Calculated properties

c-[C(CHC)CHCHCHCHCH]* + O* → c-[C(CC)CHCHCHCHCH]* + OH* on Mo(111) by harmonic transition-state theory on optB88-vdW//rev-vdW-DF2 (remark: the same calculation in rev-vdW-DF2 missed its lab check on barriers) => 200 °C forward rate constant per site at unit coverages, log10(k/s⁻¹) -1.7, 300 °C forward rate constant per site at unit coverages, log10(k/s⁻¹) 1.0, 400 °C forward rate constant per site at unit coverages, log10(k/s⁻¹) 2.9, log₁₀(k_−1/s⁻¹), reverse step, per site with θ = 1 for each reacting adsorbate, T = 300 °C 5.1
surface step CH3C(CH2)(CH3)NH2* + O* → CH3C(CH)(CH3)NH2* + OH* on the (0001) face of ruthenium by harmonic transition-state theory on r2SCAN+rVV10//rev-vdW-DF2 (remark: the same calculation in rev-vdW-DF2 missed its lab check on barriers) => 200 °C forward rate constant per site at unit coverages, log10(k/s⁻¹) -1.1, 300 °C forward rate constant per site at unit coverages, log10(k/s⁻¹) 1.5, 400 °C forward rate constant per site at unit coverages, log10(k/s⁻¹) 3.2, log₁₀(k_−1/s⁻¹), reverse step, per site with θ = 1 for each reacting adsorbate, T = 300 °C 4.4